Crystal	System	Theory	Remark	ΔE_vac vs. the unmodified surface (referenced to the potential deep in the slab) [eV]
4H-SiC(0001) (top Si atoms each bonded to one H) after replacing 9.2 H/nm² with Cl	0.98 nm² supercell	HSE06//r2SCAN+rVV10	a rebuilt layer, which a real surface needn't reach; on the hexagonally stacked one of this polytype's two terraces; r2SCAN+rVV10 missed its lab check on level shifts	0.70
diamond(100)-(2×1), with one H on each dimer atom, after replacing 4.0 H per nm² by Cl	1.01 nm² supercell	rev-vdW-DF2//r2SCAN+rVV10	r2SCAN+rVV10 missed its lab check on level shifts	1.35